First-principles data

tetragonal InPO4 [I-4, No. 82] / r2SCAN / conduction-band effective mass: 0.60 m_e
monoclinic Sr2TeSeV4O16 [C2/m, No. 12] / r2SCAN / conduction-band effective mass: 1.13 m_e
orthorhombic MgZnAl4O8 [Amm2, No. 38] / r2SCAN / conduction-band effective mass: 0.42 m_e
tetragonal BeAg2SnSe4 [I-4, No. 82] / r²SCAN+rVV10 / conduction-band effective mass: 0.12 m_e
monoclinic Sr6SeTe5 [C2/m, No. 12] / r²SCAN+SOC (remark: doubtful) / conduction-band effective mass: 0.36 m_e
monoclinic MgPbBr4 [P2/m, No. 10], free-standing 2D crystal, 2-layer-thick film / HSE06+D3 / conduction-band effective mass: 0.37 m_e
Cu2InAlTe4 [I-42m] / r²SCAN+SOC (remark: doubtful) / conduction-band effective mass: 0.09 m_e
monoclinic InBiS [C2/m, No. 12] / optB88-vdW / conduction-band effective mass: 0.13 m_e
monoclinic Hf2Zr2SnS10 [C2/m, No. 12], free-standing 2D crystal, 2-layer-thick film / r2SCAN / conduction-band effective mass: 0.46 m_e
monoclinic Ba2Ca2Cd2AsPBi2 [Cm, No. 8] / PBEsol (remark: doubtful: the gap is so narrow that the bands may be inverted) / conduction-band effective mass: 0.30 m_e
monoclinic Mg2Cd2TeS3 [Cm, No. 8] / r2SCAN / conduction-band effective mass: 0.21 m_e
orthorhombic Ge2STe [Pmc21, No. 26] / SG4 (remark: doubtful: the result may have an error that comes from the set-up or the analysis) / conduction-band effective mass: 0.43 m_e
trigonal Ra4Mg4Sb3PH4 [P3m1, No. 156] / HSE06 / conduction-band effective mass: 0.37 m_e
monoclinic WMoSSe3 [P21/m, No. 11] / rev-vdW-DF2 (remark: doubtful) / conduction-band effective mass: 0.81 m_e
monoclinic Rb2SrZn2Se2S2 [Cm, No. 8] / HLE16 / conduction-band effective mass: 0.45 m_e
monoclinic SnGe2Se6 [C2/c, No. 15] / PBEsol / conduction-band effective mass: 0.21 m_e
trigonal ZrP2O6F2 [P-3m1, No. 164] / r²SCAN+D3(BJ) / conduction-band effective mass: 1.12 m_e
tetragonal BiOCl, free-standing 2D crystal, 2-layer-thick film / LDA / conduction-band effective mass: 0.26 m_e
monoclinic HfTeSe4 [C2/m, No. 12], free-standing 2D crystal, 2-layer-thick film / HSE03+SOC (remark: doubtful) / conduction-band effective mass: 0.16 m_e
SrReF6 [Fm-3m] / r2SCAN (remark: doubtful) / conduction-band effective mass: 3.79 m_e
ScSbSe2Te [Cm] / rVV10 / conduction-band effective mass: 0.49 m_e
cubic CsRbV2N4 [F-43m, No. 216] / vdW-DF-cx / conduction-band effective mass: 0.21 m_e
monoclinic AcLaS4 [Cm, No. 8] / r2SCAN / conduction-band effective mass: 0.62 m_e
tetragonal RbKMgH4 [I4mm, No. 107] / PBEsol / conduction-band effective mass: 0.44 m_e